Simulation summary

- SnNbTi2 in Ama2, neutral Sn on the Ti site (site 2 of 2), 32-atom cell: r2SCAN-L density of states within about 0.4 eV of the Fermi energy 1.179 states/eV per atom
- Rb5Cl4I(100) surface in I4/mmm, 9.6 Å film: SG4 (remark: doubtful: it includes the strain energy of another functional's geometry) surface energy 0.15 J/m^2
- Pd3Ti3Ge2Si in P-62m: HSEsol density of states within about 0.2 eV of the Fermi energy 0.205 states/eV per atom
- SrAgCrTe3 in P21/m: r2SCAN+rVV10 magnetic moment per atom 0.50 μB/atom
- La2Ni2GeAs in P-6m2, Ce substituting for La, 1 in 8: rev-vdW-DF2 density of states within about 0.4 eV of the Fermi energy 0.832 states/eV per atom
- Zn2AgBO4(100) surface in I-42m, 4.7 Å film: DFT-r2SCAN computed minimum direct band gap 1.494 eV
- AlYCO(11-20) surface in R-3m, 6.9 Å film: HSEsol computed minimum direct band gap 2.179 eV
- Sn3S4Se2, atomically thin sheet: DFT-r2SCAN E_vac − E_CBM 5.18 eV
- MoTa(100) surface in P4/nmm, 8.0 Å film: DFT-r2SCAN average nearest-neighbor distance ⟨dNN⟩ 2.640 Å, film thickness measured between the outermost atomic centers 6.316 Å, shortest interatomic distance d_min 2.529 Å
- MoW2(001) surface in Cmcm, 11.1 Å film: DFT-r2SCAN work function φ 4.68 eV
- Al3GaP2As2 in P-4m2, In at the Al position (next to 4 As), 1 in 12: PET-OMAD-S+D3(BJ) (machine-learned potential) ΔE_sub 0.61 eV
- gadolinium vanadate(001) surface in I4_1/a, 5.6 Å film: HSE12s E_vac − E_CBM 3.50 eV